TASK on r²SCAN geometries run on tellurium-doped diamond (Fd-3m, 3.12% of C sites substituted, 5.5×10²¹ cm⁻³), periodic doping, neutral charge state, lattice vectors held at pristine r2SCAN values, 3m symmetry at the dopant, SOC off (remark: not checked against measurements; another form is close in energy, and other methods may prefer it; its carriers are neither clearly free nor bound) finished: Te p level center in the CB above the VBM = 5.04 eV, bottom of the Te p level in the conduction band (above the valence band edge) = 4.27 eV, E_top of the Te p conduction-band level, E − E_VBM = 5.70 eV, Te p level filling (conduction band) = 0.0 %, share on Te of the Te p level in the conduction band = 31 %
hybrid DFT (HSE06) run on interstitial H in the near-interface region of the HfO2/In-terminated InAs(001) system, 6.2 Å into the InAs from interface 1, the upper cation-terminated (001) face of InAs against HfO2, bonded to 1 As at charge +1, bonded to 1 In at charge -1 (remark: one site in one model) finished: net spin polarization N↑ − N↓ in charge state 0 = 1 μ_B, shortest bond distance from the H atom, to a neighbouring As, charge state 0 = 1.544 angstrom, q_IAO(H), charge state 0 = -0.01 e, Hirshfeld spin population of the most spin-polarized atom, In, charge state 0 = 0.30 μ_B
HSE06 + transition-state theory with a kT/h prefactor run on SiO2/Si0.75Ge0.25(110) strained to Si, Si dangling bond (backed by three Si, a centre of the Pb family) near the interface, 0.9 Å into the Si0.75Ge0.25 from interface 1, total charge 0, reaction: Si-H + HF → Si-F + H2 (remark: one path at one site in one model; not checked against measurements) finished: lg(k_f/s⁻¹), ZPE-corrected, at 125 °C = -7.0, lg(k_f/s⁻¹), ZPE-corrected, at 400 °C = 1.4, log10 of the reverse-reaction rate per second with zero-point vibrational energy correction, 125 °C = -15.7, log10 of the reverse-reaction rate per second with zero-point vibrational energy correction, 400 °C = -3.8
ωB97M-V/SMD//B3LYP-D4 run on wet-etch reaction in which aqueous HF2⁻ breaks the Si-Si bond of silicon modeled as a Si(SiH3)F2-SiH3 cluster, etchant 1 mol dm⁻³, 1 additional explicit solvent water, associative mechanism (remark: this method missed its lab check; with so few waters the separated reactants lie too high, so the etchant seems too reactive) finished: ΔG_RC relative to isolated reactants (T = 25 °C) = 26.8 kJ mol⁻¹, Gibbs free energy at 25 °C of adduct intermediate Int1 referenced to the infinitely separated reactants = -4.5 kJ mol⁻¹, free energy of the Si–Si cleavage transition state TS2 at 25 °C relative to the reactants at infinite separation = 49.5 kJ mol⁻¹, free energy of intermediate 2, with the bond cleaved and a new group on the centre, relative to the isolated reactants at 25 °C = 44.2 kJ mol⁻¹, Gibbs free energy of the product complex relative to the separated reactants at 25 °C = -150.3 kJ mol⁻¹